crystal  space group  functional  result
Pd2CuZn3Ga3  P-62m  DFT-r2SCAN  volume per atom 14.4 Å³ per atom
MgCoZn  Imma  DFT-r2SCAN  shortest Co–Co distance 2.46 Å; nearest-neighbour Co–Zn distance 2.48 Å; nearest-neighbour Mg–Co distance 2.84 Å
KMnBr4  P-1  r²SCAN+U+rVV10  volume per atom 30.1 Å³ per atom
LaMg15  P-6m2  DFT-r2SCAN  interband part of Im ε(ω) at a photon energy of 3 eV 4.4; interband part of Im ε(ω) at a photon energy of 5 eV 1.1
C11H11BrN2O2S  P-1  r²SCAN+rVV10  volume per atom 10.7 Å³ per atom
Ti2FeIr2CuAl2  P-4m2  DFT-r2SCAN  nearest-neighbour Ti–Fe distance 2.59 Å; nearest-neighbour Ti–Ir distance 2.59 Å; nearest-neighbour Cu–Al distance 2.61 Å; nearest-neighbour Fe–Al distance 2.61 Å; nearest-neighbour Ir–Al distance 2.61 Å
AcCoC2  Amm2  DFT-r2SCAN  magnitude of the Co spin magnetic moment with spin-orbit coupling 0.18 Bohr magnetons
Ca3GaSn3  C2/m  DFT-r2SCAN  second-order elastic constant C11 74.1 GPa; second-order elastic constant C12 30.9 GPa; second-order elastic constant C13 19.7 GPa; second-order elastic constant C22 70.4 GPa; second-order elastic constant C23 27.9 GPa; second-order elastic constant C33 90.3 GPa